According to DFT (r2SCAN), a Zn atom (bonded to 5 O at 2.09 to 2.27 Å) in amorphous In-Zn-O with In:Zn = 1:2 (pristine, quenched model 5) (remark: such values missed their lab check; a learned potential made the glass) has a ⁶⁷Zn quadrupole coupling constant (C_Q) of 19.0 MHz and an EFG asymmetry parameter η of 0.27.

According to hybrid DFT (HSE06), phosphorus substituting for oxygen in m-hafnium oxide (4e site, 3 Hf + 1 O neighbors, mean distance 2.19 Å) has a nearest-neighbor P-O distance (charge state +7) of 1.52 Å and a magnitude of the P displacement from its lattice site for defect charge +7 of 2.51 Å.

According to harmonic transition-state theory on optB88-vdW//rev-vdW-DF2, BHOC(CF3)(CHC(CF3)(O))_ad → hfac_ad + BH_ad at the rhodium (100) surface (hfac: hexafluoroacetylacetonate) (remark: the same calculation in rev-vdW-DF2 missed its lab check on barriers; further bonds break past the saddle) has a log10(k_f/s⁻¹) at 200 °C of 5.3, a log10(k_f/s⁻¹) at 300 °C of 6.6, a log10(k_f/s⁻¹) at 400 °C of 7.6 and a log10 of the reverse reaction rate per site in s⁻¹ at unit coverages and 300 °C of 3.6.

At the DD-PBE0 on HSE06 geometries level, a defect pair of chlorine substituting for carbon and scandium substituting for silicon in 4H-silicon carbide (4H polytype, charge -1, spin 1/2, on the hexagonal site of C and the quasi-cubic site of Si, about C1 symmetry, nucleus: C with 4 Si at 1.83 to 1.90 Å, 1.83 Å from the atom with the most spin) shows a ¹³C isotropic hyperfine parameter a_iso of 28.8 MHz, an axial component b of the carbon-13 hyperfine tensor (A∥ = a + 2b) of 1.75 MHz and a ∫(ρ↑ − ρ↓) dV over the atom's Voronoi cell of 0.029 electrons.

At the PBEsol ΔSCF on r²SCAN+rVV10 geometries level, a surface O atom (bonded to 2 Al, and to N of the adsorbate; accepting an H bond from O; level with the adsorbate-free surface's top heavy atom) beside reacted atomic N (turned into NH (with H from the slab, on O)) on hydroxyl-terminated α-Al2O3(0001) at a bridging OH coverage of 15.3 nm⁻² (surface coverage 0.73 nm⁻²) (remark: its lab check passed, but had no case like this; other products may be lower) shows an O 1s binding energy (referenced to the vacuum level of the adsorbate-free surface, calibrated to one measured line) of 536.71 eV and an O 1s core-level shift with respect to the substrate line of 2.37 eV.

At the hybrid DFT (HSE06) level, a defect pair of carbon substituting for oxygen and sulfur substituting for oxygen in β-gallium oxide (space group C2/m, monoclinic) (charge +1, spin 1/2, on the O site with 3 Ga at a mean 1.91 Å and the O site with 3 Ga at a mean 1.91 Å, about C1 symmetry, nucleus: Ga with 5 O at 1.92 to 2.09 Å and 1 S at 2.35 Å, 3.32 Å from the atom with the most spin) (remark: this charge is never the stable one; the isotropic part lacks core polarization) shows an isotropic hf interaction constant a of ⁶⁹Ga of 48.6 MHz and an axial hyperfine coupling constant b of ⁶⁹Ga (with A∥ = a + 2b) of 3.31 MHz.

At the DFT (r2SCAN) level, diffusion of the interstitial N along the coincidence interface of Al3Sc(111) with Ti(0001) (1:4 surface unit cells, twist angle 0°, in-plane strain in Ti of -1.6% and -1.6%) (remark: this method missed its lab check; an idealized interface; the defect probably lies lower away from the interface) shows a migration energy barrier in the [10-1] direction of 0.73 eV, a migration energy barrier in the [-12-1] direction of 0.73 eV, a lowest-direction migration energy relative to bulk of -0.33 eV and a migration barrier in the easiest direction minus the bulk's, plus the segregation energy of -2.04 eV.

At the harmonic transition-state theory on rev-vdW-DF2 level, the reaction AlI* → Al* + I* on Al-terminated NiAl(100) (remark: this method missed its lab check on barriers) shows a log10(k_f/s⁻¹) at 200 °C of 10.0, a log10(k_f/s⁻¹) at 300 °C of 10.5, a log10(k_f/s⁻¹) at 400 °C of 10.7, a log10 of the reverse reaction rate per site in s⁻¹ at unit coverages and 300 °C of 6.2 and a log10 of the reactive sticking probability at 300 °C of 0.0.

According to r²SCAN on HSE06 geometries, a defect pair of tantalum substituting for zirconium and an interstitial hydrogen atom in baddeleyite (zirconia) (charge +1, spin 1/2, about C1 symmetry, nucleus: Zr with 7 O at 2.05 to 2.25 Å, 3.4 Å from the atom with the most spin) (remark: this charge is never the stable one) has a ∫(ρ↑ − ρ↓) dV over the atom's Voronoi cell of 0.023 electrons.

According to DFT (r2SCAN), Ti at the Σ19 (331)[1-10] symmetric tilt grain boundary in fcc Al (substituting for Al, 1.15 solute atoms per nm²) has a minimum Ti-Al distance of 2.75 Å and a segregation-induced normal expansion of the grain boundary, relative to the undecorated boundary of 0.03 Å.

According to hybrid DFT (HSE06), platinum substituting for indium in zinc-blende indium phosphide (charge +1, spin 1, about Cs symmetry, nucleus: In with 4 P at 2.55 to 2.60 Å, 4.15 Å from the atom with the most spin, mean of 2 alike) (remark: the ground state is unsure; the isotropic part lacks core polarization) has a smallest-magnitude principal value of the ¹¹⁵In hyperfine tensor of 13.3 MHz, a principal ¹¹⁵In hyperfine coupling constant of intermediate magnitude of 14.3 MHz and a largest-magnitude principal value of the ¹¹⁵In hyperfine tensor of 28.4 MHz.

According to HSE06 on r²SCAN geometries, an H atom (neighbours Zn at 1.69 Å (which has 3 O), Zn at 1.75 Å (4 O); nearest O at 2.57 and 2.82 Å) at an O vacancy with one H 4.7 Å away (charge 0; as H on metal; the missing O was bonded to 1 In and 2 Zn; the metals nearest to the vacant site are In at 1.6 Å, Zn at 2.2 Å, Zn at 2.4 Å, Zn at 3.1 Å and Ga at 3.4 Å) in amorphous InGaZnO_x (In/Ga/Zn molar ratio 1/1/2) (remark: a learned potential made the glass; it may ionize in a larger cell; this form is never the stable one in HSE06) has a N_s↑ − N_s↓ in the atom's PAW sphere of 0.003 electrons.